| Compound | System | Theory | Remark | Result |
|---|---|---|---|---|
| amorphous In-Ga-Zn oxide (In:Ga:Zn = 4:1:1) | In atom (bonded to 6 O; 2.67 Å from the defect) at interstitial H (charge -1; as a hydroxyl; nearest metals In at 2.5 Å, Zn at 2.6 Å, In at 2.7 Å, In at 2.7 Å and In at 3.0 Å) | HSE06 on r2SCAN geometries | such values missed their lab check, which had only other elements; a learned potential made the glass; it may ionize in a larger cell; metals trap two of the electrons, and in HSE06 such forms are almost never as stable as charge +1 | ¹¹⁵In NMR quadrupolar coupling parameter C_Q 143 MHz |
| In-Ga-Zn oxide (amorphous, 2:1:1 metal atomic ratio) | In atom (bonded to 5 O and 1 H; to 6 O without the defect; 2.14 Å from the defect) at an O vacancy holding two H (charge 0; as two H on metals; the missing O was bonded to 3 In and 1 Zn; nearest metals In at 2.0 Å, In at 2.2 Å, In at 2.3 Å, Zn at 3.1 Å and Ga at 3.6 Å) | HSE06 on r2SCAN geometries | such values missed their lab check, which had only other elements; a learned potential made the glass; the sign means little, as η is near 1 | ¹¹⁵In NMR quadrupolar coupling parameter C_Q 191 MHz |
| amorphous In-Ga-Zn oxide (In:Ga:Zn = 2:1:2) | In atom (bonded to 6 O; 2.64 Å from the defect) at interstitial H (charge -1; as a hydroxyl; nearest metals In at 2.6 Å, In at 2.6 Å, Zn at 2.7 Å, Zn at 2.8 Å and Zn at 3.0 Å) | r2SCAN | such values missed their lab check, which had only other elements; a learned potential made the glass; it may ionize in a larger cell; metals trap two of the electrons, and in HSE06 such forms are almost never as stable as charge +1; includes a lasting rearrangement of the glass | ¹¹⁵In NMR quadrupolar coupling parameter C_Q 107 MHz; asymmetry parameter η of the electric field gradient tensor 0.86 |
| In-Ga-Zn oxide (amorphous, 2:2:1 metal atomic ratio) | In atom (with a share of the trapped electrons; neighbours O at 2.15, 2.17 and 2.36 Å; nearest metal Ga at 2.69 Å; 3.96 Å from the defect) at interstitial H (charge -1; as a hydroxyl; nearest metals Zn at 2.5 Å, Ga at 2.5 Å, In at 2.7 Å, Ga at 2.8 Å and Ga at 2.8 Å) | r2SCAN | such values missed their lab check, which had only other elements; a learned potential made the glass; metals trap two of the electrons, and in HSE06 such forms are almost never as stable as charge +1; the sign means little, as η is near 1 | ¹¹⁵In NMR quadrupolar coupling parameter C_Q 366 MHz; asymmetry parameter η of the electric field gradient tensor 0.90 |